Calculated properties

Formula  Space group  Case  Method  Remark  Energy of formation [eV]
hcp Al  P63/mmc  neutral Al interstitial, 48-atom cell, from the pure elements  LDA  doubtful: it includes the strain energy of another functional's geometry  2.02
CoSn$_{2}$  I4/mcm  neutral Co vacancy, 24-atom cell, Sn-rich growth conditions  PET-OMat-S (machine-learned potential)  -  0.29
ordered Hf$_{0.75}$Zr$_{0.25}$N  Pmmm  neutral Hf vacancy (site 1 of 2), 32-atom cell, chemical potentials of the pure elements  PET-OMAD-S (machine-learned potential)  -  2.55
Cs3Rb3Cl3IBr2  Cmm2  neutral Rb interstitial, 36-atom cell, from the pure elements  PBEsol+D3(BJ)  doubtful: it includes the strain energy of another functional's geometry  2.58
Cd5S4Se  R3m  neutral S vacancy (site 1 of 4), 30-atom cell, from the pure elements  GGA-PBE  -  2.72
ordered Mo$_{0.5}$W$_{0.5}$S$_{2}$  P-6m2  neutral W vacancy, 24-atom cell, chemical potentials of the pure elements  PBE+D3(BJ)  -  6.42
YSc$_{2}$In$_{2}$N$_{5}$  R-3m  neutral Sc vacancy, 30-atom cell, chemical potentials of the pure elements  GGA-PBEsol  -  9.39
CoCu$_{5}$  R-3m  neutral Co vacancy, 24-atom cell, Cu-rich growth conditions  WC  doubtful: it includes the strain energy of another functional's geometry  3.51
SnGe3Se2Te2  Pm  neutral Te-on-Se antisite (3-fold site), 32-atom cell, from the pure elements  r²SCAN  -  0.38
AgCu$_{3}$O$_{2}$  R-3m  neutral H interstitial, 24-atom cell, chemical potentials of the pure elements  optB88-vdW  doubtful: it includes the strain energy of another functional's geometry  0.94
Ga$_{2}$CO  P3m1  neutral Ga vacancy (next to 3 C and 1 O), 36-atom cell, chemical potentials of the pure elements  PET-OMat-S (machine-learned potential)  -  4.80
InGaO3  R3c  neutral In vacancy, 40-atom cell, from the pure elements  LDA  -  9.25
LiOH  -  neutral Li vacancy in a sheet, 24-atom cell, chemical potentials of the pure elements  PBE+D3(BJ)  -  4.73
Si$_{8}$C$_{7}$Ge  Pm  neutral Si vacancy (site 4 of 8), 32-atom cell, chemical potentials of the pure elements  GGA-PBE  -  4.36
Sb2S3  R-3m  neutral S vacancy (3-fold site), under -0.5% of biaxial strain in the (0001) plane, 35-atom cell, Sb-rich  PET-OMat-S+D3(BJ) (machine-learned potential)  -  1.03
layered perovskite K$_{2}$NiF$_{4}$  -  neutral F vacancy (2-fold site), 28-atom cell, chemical potentials of the pure elements  r²SCAN  doubtful: it includes the strain energy of another functional's geometry  5.63